Calculations on FrRuF6 (R-3m) with r²SCAN+SOC yield a largest spin moment on one atom of 2.177 μB and a largest orbital moment on one atom, in size of 0.030 μB.
Calculations on NiB2SiO6 (R-3, no. 148) with PBEsol+SOC yield a largest spin moment on one atom of 1.604 μB and a largest orbital moment on one atom, in size of 0.137 μB.
Calculations on a P dopant on an O site (P_O) (site 2 of 3) in Cs3HSe2O8 phase III (x_P = 12.5%) with DFT-PBEsol (remark: doubtful: two programs disagree under PBEsol) yield a largest spin moment on one atom of 0.140 μB.
With PBE0, we obtain for an Ir dopant on a W site (Ir_W) in Ba3W2O9 (R-3c, no. 167) (on 1 of 4 sublattice sites) (remark: doubtful: differences from other cells or methods may come from unequal k-meshes, smearings or other settings) a largest spin moment on one atom of 1.260 μB.
With DFT-PBEsol, we obtain for MgMn2SnO6 (R3, no. 146) a largest spin moment on one atom of 3.718 μB.
With HISS, we obtain for the (0 0 1) face of CrAsTe (P213, no. 198) (t_film = 9.4 Å) a largest spin moment on one atom of 3.370 μB.
Calculations on Rb2MnHgCl6 (I4/mmm, no. 139) with optPBE-vdW (remark: not the ground state) yield a largest spin moment on one atom of 4.299 μB.
Calculations on Nb2VS6 (P-31m, no. 162) with DFT-PBEsol (remark: doubtful: the run may have ended in a false, metastable or unconverged electronic or spin state) yield a largest spin moment on one atom of 0.000 μB.